ReCu3Al2 (P4/nmm) | r2SCAN+rVV10 | ωp (maximum over directions) 6.25 eV | range of the plasma energy ħω_p over all directions (highest minus lowest) 4.47 eV
LiZnIn (Pmma) | r2SCAN meta-GGA | V/N 18 Å3/atom